Y$_{4}$ScSiTe$_{5}$ (C2/m)
functional: BEEF-vdW
remark: doubtful: it includes the strain energy of another functional's geometry
mixing energy relative to Sc$_{5}$SiTe$_{5}$ and Y$_{5}$SiTe$_{5}$ in the C2/m structure: 20.30 meV/atom

EuHg3, (0001) film, about 8 Å thick, with Cd for the outermost Eu
functional: PBEsol
work function Φ: 4.00 eV

SrRu$_{2}$BGe$_{2}$ (P4/mmm), neutral C in an interstitial position, periodic cell with 24 atoms
functional: PBEsol
electronic DOS in a window of about ±0.4 eV centered on the Fermi energy: 0.295 states/eV per atom

NaO$_{2}$Br(010) slab (P2$_{1}$/c), slab thickness = 5.7 Å
functional: r2SCAN+SOC
E$_{vac}$ − E$_{CBM}$: 2.06 eV

intermetallic Lu$_{2}$Au$_{2}$In(100) slab (P4/mbm), slab thickness = 3.9 Å
functional: r2SCAN+SOC
work function Φ: 3.77 eV

intermetallic Pt$_{3}$Au$_{2}$ (C2/m)
functional: PBEsol
volume per atom: 15.7 Å³ per atom

Sr2Pd (I4/mcm), (100) surface, 7.4 Å film
functional: HISS
electronic DOS in a window of about ±0.2 eV centered on the Fermi energy: 0.403 states/eV per atom

palladium niobium sulfide (PdNb$_{2}$S$_{6}$) (C2/m), Cl replacing S (site 1 of 3), 16.7% Cl doping
functional: rVV10
electronic DOS in a window of about ±0.4 eV centered on the Fermi energy: 0.358 states/eV per atom

iron bismuth oxide (FeBiO$_{4}$) (Cmmm)
functional: r2SCAN+rVV10
volume per atom: 12.0 Å³ per atom

Hg$_{2}$Zn$_{3}$Se$_{3}$Te$_{2}$(11$\bar{2}$0) slab (R3m), slab thickness = 8.5 Å
functional: MACE-MPA-0 (machine-learned potential)
E$_{surf}$: 0.11 J m⁻²

Hf4Co7Ge3Si3 (R3m)
functional: r2SCAN
unit-cell edge length a: 10.90 Å
lattice constant c: 6.689 Å

intermetallic CaRhZn(010) slab (Pnma), slab thickness = 6.6 Å
functional: r2SCAN
work function Φ: 3.33 eV